Calculated properties

K4Mg2OSe3 (space group Cm) by r2SCAN -> mean atomic volume 27.3 Å³/atom
Y₁₄CsGe₁₂Te₂ (space group No. 71) by r2SCAN -> formation energy from the elements -1.03 eV/atom
boron nitride (BN) (space group No. 186) by r²SCAN+rVV10 -> smallest principal effective mass of holes 0.86 m_0, maximum eigenvalue of the hole effective-mass tensor 1.24 m_0, splitting between the spin-up and spin-down valence band maxima 0.00 eV, VB1–VB2 splitting at the VBM 0.00 eV
OsRe₂MoZr₂ (space group No. 63) by r2SCAN -> theoretical density 13.33 g/cm^3, E_hull (compound itself excluded from the hull) 63 meV atom⁻¹, cohesive energy 7.05 eV/atom, N(E_F) 0.85 per eV per atom
NbNiSe2 (space group Pmna) by r²SCAN+rVV10 -> formation energy from the elements -0.72 eV/atom
Zn4PSeSCl (space group Pmmn) by HSE06 -> mean atomic volume 22.0 Å³/atom
cristobalite-type BAsO4 (space group I-4) by r2SCAN -> r2SCAN-calculated ε_inf 2.85
WZn2Ga (space group P4/mmm), (111) surface by r2SCAN -> electron work function 4.79 eV